Computed values

With r2SCAN+rVV10, we obtain for the reaction O-[C10H23Si]* + Ru(EtCp)2 → O-Ru(EtCp)* + [C10H23Si]EtCp (Ru(EtCp)2 = bis(ethylcyclopentadienyl)ruthenium) at a full inhibitor layer of (dimethylamino)dimethyl(octyl)silane (bound by SiMe2(nOct)(NMe2) + H* → SiC10H23* + C2H7N; 0.7 per nm²) on SiOCH, modeled as methylated amorphous SiO2 with 2.8 Si-CH3 and 1.4 OH per nm² (1.45 nm² cell) (remark: not checked against measurements; one patch of a glass that a learned potential made; the slab may have a lower form) a reaction energy to the adsorbed products, relative to the separated reactants of 2.95 eV and an overall reaction energy, separated reactants to separated products of 3.83 eV.
With rev-vdW-DF2, we obtain for the band of the up-and-down vibration of H bonded to three Ru (one mode per cell) at the reacting site after the step NH3 → NH2* + H* (NH3 dissociates at a bond to H) on clean (0001) surface of ruthenium (1.0 nm² cell) (remark: not checked against measurements; the product may have lower forms) an IR intensity per cell from the dynamic dipole normal to the surface of 0.1 km/mol.
With r2SCAN on r2SCAN+rVV10 geometries, we obtain for a surface Ir atom (bonded to 9 Ir, and to C and Cr of the adsorbate; 0.2 Å above the adsorbate-free surface's top heavy atom) beside reacted Cr(CO)6 (split into C4CrO4 (on Ir) and 2 × CO (on Ir)) on clean (111) surface of iridium (coverage 0.98 per nm²) (remark: other products may be lower) an Ir Bader charge (ground state) of -0.06 e and a QTAIM charge of Ir in the presence of the core hole, including the hole's charge of -0.21 e.
Calculations on perovskite BaTiO3 with 1 Mg for Ti and 2 Ta for Ti in 8 formula units (lowest arrangement found, stress-free, space group Cm, pseudocubic axes a ≤ b ≤ c, single domain at 0 K and fixed strain) with r2SCAN+rVV10 with PBEsol's Born charges and ε∞ (remark: this method missed its lab check; the cell is polar, so this may be a frozen ferroelectric's response) yield an average total (electronic + ionic) dielectric constant of 61.9, an εs along a of 67.7, an εb(0) of 58.9 and a static dielectric constant along c of 58.9.
Calculations on Sc2Au2Sn intermetallic (space group #127) (r2SCAN structure) with PBEsol yield a (ρ₀λ)_a, constant mean free path of 39.7 ×10⁻¹⁶ Ω m², a resistivity–mean free path product for transport along c, constant-λ approximation of 8.81 ×10⁻¹⁶ Ω m² and a ρλ product (constant mean free path, from the direction-averaged conductivity) of 18.3 ×10⁻¹⁶ Ω m².
With r2SCAN, we obtain for a Zn atom (bonded to 4 O; 3.73 Å from the defect) at interstitial H (charge +1; as a hydroxyl; nearest metals Zn at 2.4 Å, In at 2.6 Å, In at 2.6 Å, Ga at 2.9 Å and Ga at 3.0 Å) in amorphous mixed oxide of indium, gallium and zinc in the atomic proportions 1:2:1 (remark: not checked against measurements; a learned potential made the glass; without the cell's charged background, about 0.2 eV higher per unit of positive charge; with the core hole its sign may differ) an initial-state chemical shift of the Zn 1s binding energy from its mean in the defect-free film of -0.50 eV and an initial-state contribution to the Zn 1s binding energy shift, referenced to the same atom with no defect present of -0.08 eV.
With rev-vdW-DF2, we obtain for the reaction cyclo[CH(SiCl)CHCHCHCH]* → cyclo[CH(Si)CHCHCHCH]* + Cl* on Si-terminated TiSi(210) (axes b < c < a) (remark: this method missed its lab check) an energy barrier for the surface reaction from the adsorbed initial state of 0.28 eV.
With LAK on r2SCAN geometries, we obtain for a Ga atom (bonded to 5 O; 3.48 Å from the defect) at an O vacancy holding one H (charge +1; as H on metal; the missing O was bonded to 1 In, 2 Ga and 1 Zn; nearest metals Ga at 1.9 Å, Zn at 2.1 Å, In at 2.3 Å, Ga at 2.5 Å and Ga at 2.9 Å) in a-InGaZnO4 (remark: such values missed their lab check; a learned potential made the glass) a ⁷¹Ga quadrupolar coupling constant C_Q of -13.3 MHz.
With rev-vdW-DF2, we obtain for the reaction HCOOH* → HCO* + OH* on Mo(110) precovered with 8.9 Cl per nm² (1.12 nm² cell) (remark: this method missed its lab check on clean surfaces' barriers; the layer rearranges into a higher form than its reference, and a lower one may exist; it binds differently on the clean surface) a coverage-induced shift of the transition-state energy from its clean-surface value, both relative to the gas phase of 2.09 eV.
With transition-state theory on rev-vdW-DF2//r2SCAN+rVV10 (no better than guessing on published processes), we obtain for the initial uptake of tricarbonyl(trimethylenemethane)ruthenium after the inhibitor butanal (100 Pa; a layer with a one-molecule gap in each cell wherever it stays) on uncovered Ru(0001) vs. AlN(0001) with fractional coverages of 0.75 for NH2 and 0.25 for NH3 on the outermost Al sites (precursor at 10 Pa) (remark: this method missed its lab check on sticking probabilities; first steps on ideal surfaces, not a film's selectivity; this approach missed its lab check on selectivity; uptake on AlN is rough; uptake on Ru(0001) is rough) a log10 of the uptake selectivity for Ru(0001) over AlN (ratio of rates) at 150 °C of 16.2, a log10 of the uptake selectivity for Ru(0001) over AlN (ratio of rates) at 250 °C of 13.1 and a log10 of the uptake selectivity for Ru(0001) over AlN (ratio of rates) at 350 °C of 11.0.
With harmonic transition-state theory on rev-vdW-DF2, we obtain for MoO(OH)* → MoO2* + H* on the Mo/N-terminated β-Mo2N(001) surface (remark: this method missed its lab check on barriers) a base-10 logarithm of the forward reaction rate constant in s⁻¹ at 200 °C of 3.6, a base-10 logarithm of the forward reaction rate constant in s⁻¹ at 300 °C of 5.1, a base-10 logarithm of the forward reaction rate constant in s⁻¹ at 400 °C of 6.2 and a base-10 logarithm of the per-site reverse rate constant in s⁻¹ at 300 °C and unit coverages of -0.5.
With ωB97M-V//ωB97X-D3(BJ), we obtain for the gas-phase dissociation Ge(allyl)Me3⁺ → GeMe3 + allyl⁺ (remark: not checked against measurements) an E_diss at 0 K of 2.85 eV.
Calculations on an isolated pair of neutral Y and Os atoms (lowest electronic state found, relative to the separate atoms) with scalar-relativistic ωB97M-V (remark: not checked against measurements; lacks spin-orbit coupling, which matters here) yield an E_int at R = 1.8 Å of 0.002 eV and an E_int at R = 2 Å of -2.284 eV.
With r2SCAN+rVV10, we obtain for polar orthorhombic (Pca21) ZrO2 with S on 3.12% of the anion sites (stress-free, Zr32O62S2 cell) an average QTAIM atomic charge of Zr of 2.67 e, an average QTAIM atomic charge of O of -1.34 e and an average QTAIM atomic charge of S of -1.13 e.
Calculations on the reaction [C2H3O2]* + WCl5 → Cl* + [C2H3O2]WCl4* at a full inhibitor layer of acetic acid (bound by AcOH → C2H3O2* + ½ H2; 7.4 per nm²) on bare tungsten(110) (1.48 nm² cell, gas at 10 Pa) with transition-state theory on optB88-vdW//r2SCAN+rVV10 (remark: not checked against measurements; from a constrained structure, not a true saddle; the adsorbed precursor is ionized, so this holds only at about one per cell; the final products' energy is unknown; with estimated vibrations) yield a log10 of the site-normalized net reaction rate in s⁻¹ at 250 °C, with competing channels neglected of -30.8, a log10 of the site-normalized net reaction rate in s⁻¹ at 400 °C, with competing channels neglected of -24.1 and a log10 of the site-normalized net reaction rate in s⁻¹ at 550 °C, with competing channels neglected of -19.8.
Calculations on the gas-phase ion-pair formation e⁻ + GaMe(NEt2) → GaMe⁺ + NEt2⁻ + e⁻ with r2SCAN-D4//ωB97X-D3(BJ) (remark: not checked against measurements) yield a thermochemical onset at 0 K of 8.67 eV.
With transition-state theory on rev-vdW-DF2//r2SCAN+rVV10, we obtain for MoCl5 adsorbed on a full inhibitor layer of bis(dimethylamino)dimethylsilane (bound by SiMe2(NMe2)2 + H* → SiC4H12N* + C2H7N; 2.3 per nm²), less one molecule per cell, on hydroxylated ZrO2(-111) in the monoclinic phase, with 4.5 bridging OH/nm² (1.33 nm² cell, gas at 10 Pa) (remark: not checked against measurements; with estimated vibrations) a log10 of the equilibrium fractional coverage by the intact molecule at 400 °C, ignoring reactions of 0.0.
Calculations on Sn_Si in β-Si3N4 (charge -1, spin 1/2, about Cs symmetry, nucleus: Si with 4 N at 1.67 to 1.76 Å, 3.02 Å from the atom with the most spin, mean of 2 alike) with HSE06 (remark: this charge is never the stable one; the isotropic part lacks core polarization) yield a smallest-magnitude principal value of the ²⁹Si hyperfine tensor of 2.20 MHz, a ²⁹Si A-tensor principal component of second-largest magnitude of 5.29 MHz and a ²⁹Si principal hyperfine coupling constant of largest magnitude of 6.00 MHz.
Calculations on O segregant at the Σ11 (332)[1-10] STGB in fcc Cu (one solute atom per 1.20 nm²) with r2SCAN (remark: only its sign was checked against measurements) yield a Δ(2γ_int) per solute atom in the Rice-Wang model, solute in the as-cleaved position (negative = embrittling) of -0.86 eV and a change in ideal work of separation per area, solute remaining where cleavage leaves it of -0.11 J m⁻².
Calculations on the Hf(OH)3⁻ + OH channel of dissociative attachment to Hf(OH)4 in the gas phase with r2SCAN-D4//ωB97X-D3(BJ) (remark: not checked against measurements) yield a thermochemical onset at 0 K of 5.16 eV.
With LDA, we obtain for o-HfO2 (Pca2₁, polar) ((101) film at +3% biaxial strain, single domain, axis 1 the long one and 3 along the polarization as counted from fluorite) (remark: not checked against measurements) a piezoelectric tensor element e31 of -2.56 C/m², a piezoelectric tensor element e32 of -1.62 C/m², a piezoelectric tensor element e15 of -0.35 C/m² and a piezoelectric tensor element e24 of 0.79 C/m².
Calculations on N-vacancy defect near the interface between Si3N4 and Si(001) (2.1 Å into the amorphous Si3N4 from interface 1, total charge +2, reaction: H in the N vacancy → the vacancy + H on a nearby anion) with HSE06 (remark: one path at one site in one model; more than one step, with one saddle converged; the products have a lower arrangement; not checked against measurements) yield a reverse energy barrier of 0.90 eV.
Calculations on (Mg, Ta) co-doped TiO2 in the α-PbO2 structure (4 Mg and 8 Ta on Ti sites per 12 f.u.) (lowest arrangement found, stress-free, space group P-1) with r2SCAN+rVV10 (remark: not checked against measurements; the α-PbO2-type cell's phonons weren't tested) yield a mean tantalum–ligand distance of 1.967 Å, a Ta-site ECoN of 5.5, a mean magnesium–ligand distance of 2.080 Å and a Mg-site ECoN of 5.9.
Calculations on the reaction H2O* + O* → 2 OH* on Al-terminated RuAl(100) precovered with 20.5 O per nm² (1.07 nm² cell) with rev-vdW-DF2 (remark: not checked against measurements; the surface itself rearranges; an adsorbed state may be short-lived; the layer rearranges into a higher form than its reference, and a lower one may exist; the layer has a lower arrangement that the search missed; may include a further rebuilding of the surface) yield an energy of reaction with all species adsorbed separately of -2.55 eV.